* CrCo3 (P6_3/mmc), (0001)-oriented surface, d_slab = 5.9 Å: MEAM (force field) surface energy 1.9 J/m2
* LaSc2Al2 (P4/mbm), (100)-oriented surface, d_slab = 17.0 Å: HISS+SOC (remark: doubtful: it includes the strain energy of another functional's geometry) surface energy 1.4 J/m2
* ScNbRuRh (F-43m), (110)-oriented surface, d_slab = 8.9 Å: r²SCAN+D3(BJ)-ATM surface energy 2.0 J/m2
* Cd3Hg2SeTe4 (R3m), (11-20) surface, 4.5 Å film: PBEsol+D3(BJ) (remark: doubtful: it includes the strain energy of another functional's geometry) surface energy 0.4 J/m2
* Cs2AuH5 (I4mm), (100)-oriented surface, d_slab = 15.5 Å: HSEsol (remark: doubtful: it includes the strain energy of another functional's geometry) surface energy 0.2 J/m2
* Mg2Pb3S4Se (R-3m), (11-20)-oriented surface, d_slab = 6.0 Å: HSE06 surface energy 0.5 J/m2
* CsScS2 (P6_3/mmc), (11-20)-oriented surface, d_slab = 5.7 Å: SOGGA (remark: doubtful: it includes the strain energy of another functional's geometry) surface energy 0.6 J/m2
* MgBeZn2O4 (I-42m), (100)-oriented surface, d_slab = 4.4 Å: BEEF-vdW (remark: doubtful: it includes the strain energy of another functional's geometry) surface energy 2.6 J/m2
* Heusler TiPd2Al (Fm-3m), (110) surface, 6.6 Å film: HISS (remark: doubtful: it includes the strain energy of another functional's geometry) surface energy 1.6 J/m2
* Sc3SiN (P4/mbm), (100)-oriented surface, d_slab = 12.1 Å: LDA (remark: doubtful: it includes the strain energy of another functional's geometry) surface energy 1.7 J/m2
* Y2SiSe (R-3m), (11-20)-oriented surface, d_slab = 6.1 Å: r²SCAN surface energy 1.4 J/m2
* Y5Sn3 (I4/mcm), (101)-oriented surface, d_slab = 10.8 Å: optPBE-vdW (remark: doubtful: it includes the strain energy of another functional's geometry) surface energy 1.0 J/m2